clean Ir(111) surface, surface Ir atom (bonded to H and 9 Ir, and to B of the adsorbate; 0.1 Å above the adsorbate-free surface's top heavy atom; one of 3 alike) beside intact adsorbed BH3, 0.98 nm⁻² coverage by RPBE ΔSCF on r2SCAN+rVV10 geometries (remark: its lab check passed, but had no case like this; at best metastable, as a reacted form is lower) => core-level Ir 4f7/2 binding energy (from the Fermi level, calibrated to one measured line) 60.66 eV, core-level Ir 4f7/2 binding-energy shift (relative to the substrate's own line) -0.15 eV